First-principles data

Compound; Space group; System; Method; Defect formation energy [eV]
Mg2Cd4S3Se3; P3m1; neutral O interstitial, 36-atom cell, from the pure elements; PBEsol; -0.51